Computed values

[DFT-PBE] Ru2CSi (P2_1, No. 4), (100) facet, 13.2 Å film: electron work function = 4.25 eV
[revPBE] ZrNiSi2 (Pmn21), (100) surface, 7.7 Å film: electron work function = 3.91 eV